## tetragonal SrAg8In4 (I4/mmm), (100) slab
DFT (r2SCAN) results
remark: on the SrAg4 side of (100), next to Ag and Sr
barrier to splitting gaseous H2 in r2SCAN: 0.213 eV
barrier to splitting adsorbed H2 in r2SCAN: 0.30 eV
transition-state energy for splitting H2 in r2SCAN: 0.21 eV
energy of H2's fragments side by side in r2SCAN: -0.60 eV

## hexagonal Y6Ni2Pt (P-62m)
DFT (r2SCAN) results
formation energy: -0.4 eV/atom

## trigonal Ni15CuSi24 (P3m1)
DFT (r2SCAN) results
shear modulus: 73 GPa
Young's modulus: 191 GPa

## monoclinic Hf4Zr3N8 (C2/m), C in dilute solid solution
DFT (r2SCAN) results
heat of solution of C on N's site: 0.34 eV
heat of solution of C on N's site at saturation: 0.34 eV
change of volume by one atom of C on N's site: 2.4 Å³

## orthorhombic La2HfSe5 (Pnma), Ca at the La position
a hydrogen-like model (on r2SCAN+rVV10's band mass) results
remark: a hydrogen-like estimate
defect's deepest level, from the nearer band edge: 0.01 eV
defect's acceptor level, above the valence-band top: 0.01 eV

## trigonal Ba8Nb7O24 (P3m1), (0001) slab
DFT (r2SCAN) results
adsorption energy of whole CH4 in r2SCAN: -0.15 eV

## monoclinic ZnMnGe2O6 (C2/c)
r2SCAN+U results
magnetic moment: 0.0 μB/atom

## tetragonal PbGeO4 (I4_1/a)
hybrid DFT (HSE06) results
theoretical least direct gap: 1.24 eV

## orthorhombic Ca3La3Pt4 (Amm2)
r2SCAN+rVV10 results
elongation of the equilibrium shape: 1.04
flatness of the equilibrium shape: 1.04
share of the equilibrium shape on its main form of face: 18 %
mean surface energy of the equilibrium shape: 0.996 J/m²
formation energy of a 5 nm particle: -0.759 eV per atom
sphericity of the equilibrium shape: 0.97

## cubic W2Co21B6 (Fm-3m)
DFT (r2SCAN) results
formation energy: -0.1 eV/atom

## tetragonal NiZnAl4 (I4_1/amd), (101) slab, spin polarization neglected
DFT (r2SCAN) results
surface energy: 1.5 J/m2

## orthorhombic Gd2TiO5 (Pnma), (100) slab, on: cation
DFT (r2SCAN) results
remark: with the H2O split
adsorption energy of H2O on a metal or metalloid ion: -2.30 eV
adsorption energy of H2O on a metal or metalloid ion less that of NH3: -1.15 eV

## orthorhombic Ba5Bi2O2 (Pnma)
hybrid DFT (HSE06) results
theoretical band gap: 1.5 eV

## orthorhombic Mn3Pd5 (Cmmm)
DFT (r2SCAN) results
shear modulus: 63 GPa
Young's modulus: 166 GPa

## tetragonal NdMnIrSi2 (I-4m2)
DFT (r2SCAN) results
bulk modulus: 140 GPa

## La4In2O (I4/mmm)
r2SCAN+rVV10 results
formation energy: -1.3 eV/atom

## rhombohedral Ca2Pd3Ga (R-3m)
DFT (r2SCAN) results
shear modulus: 37 GPa
Young's modulus: 98 GPa

## ScRh4In3 (I4/mmm), (116) surface
DFT (LDA) results
work function: 4.6 eV

## orthorhombic ScZr2N2 (Immm)
DFT (r2SCAN) results
volume: 15 Å³/atom

## rock-salt tantalum carbide, (100) slab
DFT (r2SCAN) results
adsorption energy of CO by r2SCAN: -0.86 eV

## ZnSb2O6 (P42/mnm)
the study of doping limits (r2SCAN, against HSE06's band edges) results
n-type doping limit below the conduction-band bottom: -1.44 eV
p-type doping limit above the valence-band top: 1.56 eV
lower doping limit: -1.44 eV

## NiCrTe4 (P2/m)
r2SCAN+rVV10 results
barrier to sliding: 5.76 meV/Å²
barrier to sliding, at the harder gap if there are two: 5.76 meV/Å²

## In12V3TcO28 (Imm2)
DFT (r2SCAN) results
volume: 12 Å³/atom

## CdZn4O5 (Cmc21)
hybrid DFT (HSE06) results
volume: 13 Å³/atom